formula	space group	case	method	remark	result
ordered Mg0.25Cd0.25Zn0.5Te	Cm, #8	ε_biax = -0.75% in the (001) plane	r2SCAN meta-GGA	-	cell length a 14.66 angstrom; b-axis length 4.410 angstrom; lattice parameter c 7.817 angstrom; density ρ 5.181 g/cm^3; avg. NN distance rNN 2.685 angstrom; smallest first-neighbour distance of zinc 2.641 angstrom
ScN	P63/mmc	started as P63/mmc	r2SCAN meta-GGA	-	density of states within about 0.2 eV of the Fermi energy 0.037 states/eV per atom
Hf3VSe8	-	sheet, +0.8% biaxial strain in its plane	revPBE	doubtful: the average over energy may be far from the value at the Fermi level itself, and can even change the other way	density of states within about 0.2 eV of the Fermi energy 0.485 states/eV per atom
ordered Zr0.2Ti0.8N	Immm, #71	at 1.5 GPa	AM05	-	density of states within about 0.2 eV of the Fermi energy 0.387 states/eV per atom
ordered Ga0.75Al0.25P0.75As0.25	Cm, #8	ε_biax = +3% in the (010) plane	DFT (PBEsol)	-	cell length a 13.28 angstrom; b-axis length 3.831 angstrom; lattice parameter c 6.939 angstrom; density ρ 3.859 g/cm^3; avg. NN distance rNN 2.395 angstrom; smallest first-neighbour distance of aluminum 2.392 angstrom
GaCa2SbO6	P4/mmm, #123	-	r2SCAN meta-GGA	doubtful: the cell is unstable against strain in DFT	bulk modulus B0 175 GPa
NiCu2Al	F-43m	-	revPBE	-	E_f -0.27 eV per atom
Ge2Si3C5	P3m1	-	DFT (PBEsol)	-	computed minimum direct band gap 3.114 eV
InSc2N3	C2/m, #12	[010]–[001] shear strain: +3.6%	DFT (PBEsol)	-	avg. NN distance rNN 2.223 angstrom; smallest first-neighbour distance of scandium 2.204 angstrom; maximum distance from Sc to its first-shell neighbors 2.307 angstrom
HgCd2S2Se	P3m1	+4.5% shear strain between [0001] and [11-20]	CHGNet 0.3.0 (machine-learned potential)	-	strain energy per atom 0.968 meV per atom; shear stress component 0.235 GPa
ordered PtSi0.25Ge0.75	Pm, #6	-	DFT (PBE)	-	smallest first-neighbour distance of silicon 2.376 angstrom; maximum distance from Si to its first-shell neighbors 2.555 angstrom
In2TlKC2	P-6m2, #187	-	DFT (PBEsol)	-	density of states within about 0.2 eV of the Fermi energy 0.205 states/eV per atom; G_VRH 26.38 GPa; Young's modulus E in the Hill approximation 67.64 GPa; second-order elastic constant C11 128.9 GPa; second-order elastic constant C12 68.78 GPa; second-order elastic constant C13 15.08 GPa
AuSb3	I4/mmm, #139	-	PW91	doubtful: it includes the strain energy of another functional's geometry	E_f 0.31 eV per atom
VZrHf2Te8	P-3m1, #164	-	DFT-LDA	-	magnetic moment per atom 0.10 Bohr magnetons per atom
ordered Zn0.5Mg0.5GaGe	P3m1, #156	-	PET-OMat-S (machine-learned potential)	-	volume 19.7 Å3/atom
PbAgF6	P-1, #2	-	DFT (PBEsol)	-	density ρ 5.418 g/cm^3; avg. NN distance rNN 2.068 angstrom; cell length a 5.431 angstrom; b-axis length 5.461 angstrom; lattice parameter c 5.822 angstrom; average distance from the Pb site to its 6 nearest neighbors 2.106 angstrom